ordered Hf0.5Zr0.5O2 (space group Cmmm, No. 65), zirconium-site potassium by HSE06 -> dNN(K–O) at q = +1 2.36 Å, displacement of K from the lattice site in charge state +1 0.41 Å, dNN(K–O) at q = 0 2.31 Å, displacement of K from the lattice site in charge state 0 0.46 Å, dNN(K–O) at q = -3 2.33 Å, displacement of K from the lattice site in charge state -3 0.01 Å